Simulation summary

defect complex of an oxygen vacancy and an added sulfur atom near the a-Al$_2$O$_3$/a-InGaZnO$_4$ heterointerface, 0.7 Å into the amorphous InGaZnO4 from interface 2 / HSE (remark: one site in one model; the passivant doesn't stay bonded at the defect; its depth differs with its charge; this method missed its lab check) / one third of the trace of the 33S hyperfine tensor A, atom with the most spin, charge state +5: 32.9 MHz